vitreous Al₃O₃N, one triplet O2 molecule, energetically preferred site in one glass model, centered 2.13 Å from the nearest atom of the unperturbed network, closest approach O–Al at 2.28 Å, guest at rest by r²SCAN+rVV10 (remark: a learned potential made the glass; bonds of the glass change; the search can miss sites where the gas takes an electron or reacts; the gas is partly an ion, which semilocal DFT favours) => net molecular charge (Bader) -0.30 e, molecular spin population as a fraction of that of the isolated molecule 0.87, bond distance within the molecule 1.244 Å, maximum displacement d_max of any glass atom 0.59 Å, deformation energy of the glass 0.40 eV
SiO₂ glass of ordinary density modelled by the bond-switching method, one HCl molecule, energetically preferred site in one glass model, centered 3.26 Å from the nearest atom of the unperturbed network, closest approach H–O at 2.01 Å, guest at rest by r²SCAN+rVV10 (remark: the glass is a bond-switching model) => net molecular charge (Bader) -0.01 e, bond distance within the molecule 1.291 Å, maximum displacement d_max of any glass atom 0.02 Å, deformation energy of the glass 0.01 eV